{"compound": "Cs2VI5Br", "space_group": "#107", "method": "DFT-PBEsol", "remark": "doubtful: it relaxed to a cell whose proportions differ from the given one's by over 8%", "net magnetic moment μ [μB/atom]": 0.11}
{"compound": "Cs2CrClBr5", "space_group": "I4mm", "system": "spins alternating (001) planes", "method": "HSEsol", "net magnetic moment μ [μB/atom]": 0.00}
{"compound": "Ba2UCrO6", "space_group": "#225", "method": "PBEsol+U", "net magnetic moment μ [μB/atom]": 0.40}
{"compound": "PbMnCdF6", "space_group": "#149", "system": "on the lattice of PbMnZnF6", "method": "rSCAN", "net magnetic moment μ [μB/atom]": 0.56}
{"compound": "Co2Pt2Ni3", "space_group": "#12", "system": "+2.4% uniaxial strain along [010]", "method": "HSE03", "net magnetic moment μ [μB/atom]": 1.12}
{"compound": "Tl2MnSnTe4", "space_group": "#121", "method": "TPSSh", "net magnetic moment μ [μB/atom]": 0.00}
{"compound": "Mo2Co5Rh", "space_group": "#38", "method": "DFT-HSE06", "net magnetic moment μ [μB/atom]": 0.81}
{"compound": "Co5Pt4Ni", "space_group": "#156", "method": "MS-B86bl", "net magnetic moment μ [μB/atom]": 1.13}